{"compound": "amorphous InGaZnO4", "system": "In atom (bonded to 5 O and 1 H; to 6 O without the defect; 2.06 Å from the defect) at interstitial H (charge -1; as H on metal; nearest metals Ga at 1.6 Å, In at 2.1 Å, In at 2.7 Å, Zn at 3.3 Å and In at 3.4 Å)", "method": "r2SCAN", "remark": "such values missed their lab check, which had only other elements; a learned potential made the glass; usually not the lowest form at this charge", "quadrupole coupling constant C_Q of ¹¹⁵In [MHz]": -158, "quadrupolar asymmetry": 0.19}